Simulation summary

Crystal; Symmetry; System; Method; Remark; Substitution energy [eV]
HfZrGe2; Pmc21; Ga_Ge (next to 2 Ge, 4 Hf and 3 Zr), substituted fraction x = 1/16; PET-OMat-S (machine-learned potential); -; 0.04
Sc3In3Ga2N8; Pm; Sn_In (site 3 of 3), substituted fraction x = 1/6; PET-OMAD-S (machine-learned potential); -; -0.04
M'-type GdTaO4; -; Nb_Ta, substituted fraction x = 1/4; HSE; doubtful: it includes the strain energy of another functional's geometry; 0.61
M-YTaO4; C2/c; Bi_Y, substituted fraction x = 1/8; r²SCAN; -; 7.19